Simulation summary

crystal & space group & system & method & remark & result \\
\hline
ZrS$_{3}$ & P2$_{1}$/m, no. 11 & $\mathrm{Fe_{S}}$ defect (site 1 of 3), Fe doping level: 4.17% & r²SCAN & - & net spin magnetisation per cell 2 Bohr magnetons; maximum atom-resolved spin moment 2.583 Bohr magnetons \\
TaFe4Al3 & P4/mmm & (110) surface, 4.1 Å film & HSE & doubtful: it includes the strain energy of another functional's geometry & surface energy per unit area 1.31 J m-2 \\
SnAu$_{2}$BaS$_{4}$ & I222, no. 23 & (010) surface plane, 3.8 Å thick & GGA-PBEsol & - & electron affinity 3.87 eV \\
CuCo$_{4}$ & I4/mmm, no. 139 & $\mathrm{V_{Cu}}^{0}$ defect, supercell size: 25 atoms & vdW-DF-cx & - & D(E) averaged from about 0.4 eV below to about 0.4 eV above E$_{F}$ 1.195 states/eV per atom; spin polarisation of the electronic states near the Fermi level -66.45 %; net spin magnetisation per cell 32.36 Bohr magnetons; maximum atom-resolved spin moment 1.652 Bohr magnetons \\
SnCdO$_{3}$ & P2$_{1}$/m, no. 11 & (010) surface plane, 9.8 Å thick & HSEsol & - & electron affinity 4.61 eV \\
SrCsF$_{3}$ & P4/mbm, no. 127 & $\mathrm{Cs_{i}}^{0}$ defect, supercell size: 30 atoms & r2SCAN0 & doubtful & net spin magnetisation per cell 0.500 Bohr magnetons; maximum atom-resolved spin moment 0.078 Bohr magnetons \\
Au5Ag6Ga & Immm & - & r2SCAN+SOC & doubtful: it includes the strain energy of another functional's geometry & formation energy -0.07 eV per atom \\
CsLiCdTe2 & I-4m2 & (100) surface, 9.2 Å film & HSE & - & average nearest-neighbor distance ⟨d$_{NN}$⟩ 2.966 Å; separation of the film's two opposite outermost atomic planes 10.57 Å; separation of the closest pair of atoms 2.602 Å \\
InP & - & $\mathrm{Hf_{In}}$ defect, on 1 of 16 sublattice sites & r²SCAN & - & net spin magnetisation per cell 0.926 Bohr magnetons; maximum atom-resolved spin moment 0.382 Bohr magnetons \\
MoVTi$_{3}$C$_{5}$ & Cm, no. 8 & - & optB88-vdW & doubtful: it includes the strain energy of another functional's geometry & formation energy -0.73 eV per atom \\
InAuMgCa & C2/m, no. 12 & - & PET-OMAD-S (machine-learned potential) & - & V/N 23.2 Å^3/atom \\
Ge$_{6}$S$_{3}$Se$_{2}$Te & Cm, no. 8 & $\mathrm{Te_{Se}}^{0}$ defect (site 2 of 2), 36-site supercell, all Δμ = 0 relative to the elemental phases & SG4 & doubtful: it includes the strain energy of another functional's geometry & energy of formation 0.42 eV \\
GaPdRuHf & I$\bar{4}$m2, no. 119 & $\mathrm{H_{i}}^{0}$ defect, 32-site supercell, all Δμ = 0 relative to the elemental phases & r²SCAN & - & energy of formation 0.40 eV \\
Si$_{4}$C$_{3}$Ge & Pmc2$_{1}$, no. 26 & $\mathrm{V_{Si}}^{0}$ defect (next to 3 C), supercell size: 32 atoms & DD-r2SCANH & - & calculated widest DOS gap near the Fermi level E$_{F}$ 0.764 eV; calculated E$_{gap}$ (HOMO-LUMO) 0.000 eV \\
ordered CdSe$_{0.75}$Te$_{0.25}$ & P3m1, no. 156 & $\mathrm{Bi_{Se}}$ defect (site 1 of 6), on 1 of 18 sublattice sites & DSH & doubtful: a hybrid seldom loses a moment, so this one has probably kept a false state from its start & calculated widest DOS gap near the Fermi level E$_{F}$ 0.788 eV; calculated E$_{gap}$ (HOMO-LUMO) 0.000 eV; net spin magnetisation per cell 0.000 Bohr magnetons; maximum atom-resolved spin moment 0.000 Bohr magnetons \\
Zn$_{8}$Zr$_{3}$Sc & P3m1, no. 156 & $\mathrm{Zn_{Zr}}^{0}$ defect (next to 3 Sc, 12 Zn and 1 Zr), 36-site supercell, all Δμ = 0 relative to the elemental phases & SG4 & doubtful: it includes the strain energy of another functional's geometry & energy of formation 0.28 eV \\
rock-salt NbC & Fm-3m & Mn substituting for Nb, 1 in 16 & r²SCAN & - & unit cell dimension a 4.471 Å; average bond length at the dopant site (6 nearest neighbors) 2.199 Å; ΔV/V (per-atom volumes) -0.731 % \\
Ag2Cu3 & P4/mmm & - & HSE & doubtful: it includes the strain energy of another functional's geometry & formation energy 0.06 eV per atom \\
GaNi$_{14}$Cr & P4/mmm, no. 123 & $\mathrm{V_{Ni}}^{0}$ defect (site 3 of 5), 32-site supercell, all Δμ = 0 relative to the elemental phases & GGA-PBEsol & - & energy of formation 1.89 eV \\
In5Ga2P6As & P1 & neutral Ga vacancy (next to 2 As and 2 P), 28-atom cell & r²SCAN & - & average outward relaxation of the first-neighbor shell around the defect -0.341 Å; maximum host-atom displacement 1.240 Å \\
Ti4GeC2P & P-6m2 & neutral Ge interstitial, 32-atom cell & r²SCAN & - & maximum host-atom displacement 1.741 Å \\
OsRb$_{2}$F$_{6}$ & P$\bar{3}$m1, no. 164 & - & HSE & - & maximum atom-resolved spin moment 1.687 Bohr magnetons \\
Mg2InN & R-3m & - & r²SCAN & - & D(E) averaged from about 0.2 eV below to about 0.2 eV above E$_{F}$ 0.246 states/eV per atom \\
sphalerite (ZnS) & - & $\mathrm{Re_{Zn}}$ defect, on 1 of 16 sublattice sites & r²SCAN & - & substitution energy E$_{sub}$ 5.06 eV \\
V$_{3}$Nb$_{2}$HfN$_{6}$ & P3m1, no. 156 & - & OFR2 & - & D(E) averaged from about 0.4 eV below to about 0.4 eV above E$_{F}$ 0.369 states/eV per atom \\
famatinite-type In$_{0.25}$Ga$_{0.75}$P & - & $\mathrm{V_{In}}^{0}$ defect, supercell size: 32 atoms & r²SCAN & - & average outward relaxation of the first-neighbor shell around the defect -0.012 Å; maximum host-atom displacement 0.087 Å \\
Y$_{3}$GeC & Cmcm, no. 63 & - & HSE & - & calculated band gap 0.00 eV \\
CoC$_{4}$N$_{2}$H$_{4}$Cl$_{2}$ & - & $\mathrm{As_{C}}$ defect in a sheet, on 1 of 8 sublattice sites & r²SCAN & doubtful: the run may have ended in a false, metastable or unconverged electronic or spin state & net spin magnetisation per cell 1 Bohr magnetons; maximum atom-resolved spin moment 0.985 Bohr magnetons \\
OsTe$_{2}$ & Pnnm, no. 58 & (010) surface plane, 6.4 Å thick & HSE & - & electron affinity 4.65 eV \\
ZnRhHf$_{2}$ & P4/mmm, no. 123 & (110) surface plane, 7.0 Å thick & r2SCAN+rVV10+SOC & - & WF 4.29 eV \\
TaNbCN & P3m1 & neutral Nb vacancy (site 3 of 3), 48-atom cell, from the pure elements & r2SCAN+SOC & doubtful: it includes the strain energy of another functional's geometry & energy of formation 3.71 eV \\
In$_{2}$Mg & Cm, no. 8 & (010) surface plane, 6.7 Å thick & WC & doubtful: it includes the strain energy of another functional's geometry & surface energy per unit area 0.62 J m-2 \\